hcp Cd, at 4.5 GPa | PBEsol | DOS near E_F (about ±0.2 eV): 0.240 states/eV per atom
Ni2PtSi4Ti (space group Pm), -2% axial strain in the [001] direction | r2SCAN | volume per atom: 13.7 A^3/atom